* AsIrMg in Pnma, orthorhombic: DFT (r2SCAN) average interband contribution to Im(ε) in the 800–2500 nm range 23
* Y3Pt2AgIn3 in P-62m: DFT (r2SCAN) average interband contribution to Im(ε) in the 800–2500 nm range 25
* CoPt2 in I4/mmm, tetragonal: DFT (r2SCAN) average interband contribution to Im(ε) in the 800–2500 nm range 53
* Ag5Al2 in C2/c, monoclinic: DFT (r2SCAN) average interband contribution to Im(ε) in the 800–2500 nm range 34
* V4GaC3 in P63/mmc: DFT (r2SCAN) average interband contribution to Im(ε) in the 800–2500 nm range 34
* In2Ni3Te2 in R-3m, rhombohedral: DFT (r2SCAN) average interband contribution to Im(ε) in the 800–2500 nm range 26
* BaIrMg2Zn in P4/mmm, tetragonal: DFT (r2SCAN) average interband contribution to Im(ε) in the 800–2500 nm range 4.6
* MgAg2Au6 in C2/m: DFT (r2SCAN) average interband contribution to Im(ε) in the 800–2500 nm range 23
* AgHf4Ir in P4/mmm, tetragonal: DFT (r2SCAN) average interband contribution to Im(ε) in the 800–2500 nm range 37
* Ag2AuMg in I-4m2, tetragonal: DFT (r2SCAN) average interband contribution to Im(ε) in the 800–2500 nm range 20
* CaGe3Mg4 in P4/mmm, tetragonal: DFT (r2SCAN) average interband contribution to Im(ε) in the 800–2500 nm range 3.4
* MgNi2Y2 in P4/mbm, tetragonal: DFT (r2SCAN) average interband contribution to Im(ε) in the 800–2500 nm range 45